Calculated properties

At the r2SCAN+rVV10 shifted to the HSE06 gap level, NaCu2SbCl6 (R-3) shows a static refractive index n(0) of 2.03, an electronic part of the relative permittivity (ε_el) of 4.14, a real part of the complex refractive index at 589 nm of 2.14, a Δn (long-wavelength limit) of 0.161, a birefringence value (Δn) at λ = 589 nm of 0.201 and an Abbe coefficient of 12.

At the r2SCAN shifted to the HSE06 gap level, CsAuF3 (No. 12) shows a static refractive index n(0) of 1.95, an electronic part of the relative permittivity (ε_el) of 3.81, a real part of the complex refractive index at 589 nm of 3.11, a Δn (long-wavelength limit) of 0.506, a birefringence value (Δn) at λ = 589 nm of 2.433 and an optical absorption edge at 1 μm⁻¹ (direct transitions only) of 2.09 eV.

According to r2SCAN+rVV10 shifted to the HSE06 gap, MgSb2H4F16 (No. 2) has a static refractive index n(0) of 1.42, an electronic part of the relative permittivity (ε_el) of 2.01, a real part of the complex refractive index at 589 nm of 1.42, a Δn (long-wavelength limit) of 0.027, a birefringence value (Δn) at λ = 589 nm of 0.028 and an Abbe coefficient of 93.

At the r2SCAN shifted to the HSE06 gap + SOC level, bismuth copper oxysulfide (No. 129) shows a static refractive index n(0) of 3.33, an electronic part of the relative permittivity (ε_el) of 11.1, a real part of the complex refractive index at 589 nm of 3.91, a Δn (long-wavelength limit) of 0.150, a birefringence value (Δn) at λ = 589 nm of 0.007 and an optical absorption edge at 1 μm⁻¹ (direct transitions only) of 1.19 eV.